a (100)-oriented cubic Zn4P6N12Te surface in I-43m (terminated by half a plane of P, with 2 Zn beneath) was studied in DFT-r2SCAN, where its surface energy σ equals 2.1 J/m².

Sn on Si's site next to interstitial Ni in diamond cubic Si in Fd-3m was studied in DFT-HSE06, where its magnetic moment (q = +1) equals 1 μB.

Within r2SCAN with HSE06 band edges, a F vacancy in trirutile-type lithium hexafluorogermanate (site 4f at 0.28 0.28 0) is found to have a number of singly occupied orbitals in the +1 charge state of 0.00, a number of singly occupied orbitals in the 0 charge state of 1 and a number of singly occupied orbitals in the -1 charge state of 0.00.

Within DFT-r2SCAN, a neutral Sn vacancy in Ir3Sn7 in Im-3m (site 16f at 0.16 0.16 0.16, Sn-rich) is found to have an energy of formation with atoms fixed at their unrelaxed positions of 1.88 eV and a total moment difference (final − initial) of 0.0 μB.